Simulation summary

| crystal | space group | system | method | theoretical direct band gap [eV] | experiment |
|---|---|---|---|---|---|
| BaCa₂Ti₃O₉ | Cmmm, orthorhombic | 4.5 GPa | DFT-r2SCAN | 2.537 | - |
| ScGa₂AlO₆ | R3, rhombohedral | uniaxial [112̄0] strain of +1%, laterally clamped | DFT (LDA) | 3.688 | - |
| Si₂GeO₆ | C222, orthorhombic | - | rSCAN | 5.448 | - |
| Li₂YBiS₄ | C2/m, monoclinic | - | HSE06@PBE | 3.163 | - |
| In2GaAl3Sb6 | Cm | - | DFT (LDA) | 0.383 | - |
| MoAsBr | R3m, rhombohedral | - | PBE+D3(BJ) | 0.788 | - |
| AlBP2 | P-6m2 | - | HSE06@PBE | 1.553 | - |
| La2ScAlO6 | P-6m2 | - | DFT-HSE06 | 4.975 | - |
| 1T-SnSSe | - | under biaxial strain of -1.2% in the (0001) plane | HSE06@PBE | 2.108 | - |
| HfTi₃O₈ | Cmmm, orthorhombic | uniaxial [010] strain of +1.5%, laterally clamped | revPBE | 2.179 | - |
| CaH₂O₂ | - | 2D form, isotropic in-plane strain of +3% | DFT-r2SCAN | 4.421 | - |
| WSeTe | Cm, monoclinic | under biaxial strain of +1.6% in the (001) plane | rVV10 | 0.829 | - |
| HfZrGeSiO₈ | I4̄, tetragonal | uniaxial strain ε = -0.8% along [001] | DFT-r2SCAN | 5.115 | - |
| Na₂Zn₃Te₄ | P4̄3m, cubic | +1% biaxial strain in (111), no Poisson relaxation | DFT (LDA) | 0.867 | - |
| LaPb2TaO6 | R-3 | +2.4% shear strain between [11-20] and [0001] | WC | 2.636 | - |
| NaMg4LaP4 | P2/m | - | DFT (LDA) | 0.915 | - |
| B₆Sb | R3̄m, rhombohedral | - | HSE06@PBE | 3.168 | - |
| Sr₂TiZrO₆ | P4/mmm, tetragonal | - | r2SCANh | 3.692 | - |
| SnSiO4 | Cmmm | +3.6% shear strain between [100] and [001] | DFT-PBEsol | 2.126 | - |
| ringwoodite (Mg₂SiO₄) | - | uniaxial strain ε = -0.8% along [110] | HSE06@PBE | 6.986 | unstrained Mg2SiO4 (forsterite, Pnma): band gap 7.8 eV |
| Sn3MgO4 | - | sheet, -0.75% biaxial strain in its plane | PBE+D3(BJ) | 2.780 | - |
| HfSi₃O₈ | P3m1, trigonal | - | PBE0@PBE | 6.940 | - |
| MgGeSn₄O₆ | P4mm, tetragonal | - | HSE06@PBE | 1.490 | - |
| NaLiAl₂O₄ | C222₁, orthorhombic | - | DFT-r2SCAN | 4.806 | - |